Calculated properties

Compound; Space group; System; Theory; Remark; Total magnetic moment per atom [μ_B/atom]
tetragonal SrLaFe₂O₅; P4/mmm, tetragonal; -; HSE06 hybrid DFT; -; 1.0
tetragonal Sc₅Fe₄Cu; P4/mmm, tetragonal; -; r2SCAN meta-GGA; -; 0.3
triclinic C₁₀H₁₄FeN₄O₁₂; P-1, triclinic; under an applied pressure of 4 GPa; TASK; -; 0.1
tetragonal Fe₂CoNi; P4/mmm, tetragonal; -4.5% (110) biaxial strain, out-of-plane dimension fixed; GGA-PBEsol; -; 1.9
CsK2RhO2; I4/mmm; +2% biaxial strain in the (001) plane; HSE06 hybrid DFT; -; 0.3
tetragonal Fe₂AgIn₃; P4/mmm, tetragonal; -; GGA-PBEsol; -; 0.7
MoMn3Se4; P-43m; on the lattice of MoMn3Te4; SOGGA; doubtful; 1.4
orthorhombic Co₂Pd₃Ni₃; Pmmm, orthorhombic; -; HISS; doubtful: the cell isn't fully relaxed; 1.1